Simulation summary

crystal, case, functional, maximum displacement of the primary knock-on atom after a recoil of 6.91 eV [Å], maximum displacement of the primary knock-on atom after a recoil of 11.9 eV [Å], maximum displacement of the primary knock-on atom after a recoil of 17.2 eV [Å], maximum displacement of the primary knock-on atom after a recoil of 20.6 eV [Å], maximum displacement of the primary knock-on atom after a recoil of 24.8 eV [Å], maximum displacement of the primary knock-on atom after a recoil of 29.7 eV [Å]
moly disulfide, "recoiling Mo atom, 2H polytype, coordinated by 6 S, 150-atom supercell, T = 0 K, r2SCAN+rVV10 lattice parameters, recoil direction about 3° from [-1010] and 38° from the direction to a bonded neighbor, impact parameter 1.5 Å with the S atom 1.9 Å ahead", r2SCAN molecular dynamics, 0.77, 1.09, 1.34, 1.48, 1.66, 2.55